r2SCAN+rVV10//rev-vdW-DF2 predicts that the reaction Ru(C6H6)(tmm)* → Ru(CH2C(CH)CH2)(C6H6)* + H* on Ru(0001) (tmm: trimethylenemethane) (remark: this method puts whole depositions too far uphill) has a reaction energy (each species adsorbed separately) of -2.74 eV.

RPBE//rev-vdW-DF2 gives CH3NCH2(a) → CH3NCH(a) + H(a) on the Mo(110) facet (remark: not checked against measurements) a reaction energy (each species adsorbed separately) of -0.59 eV.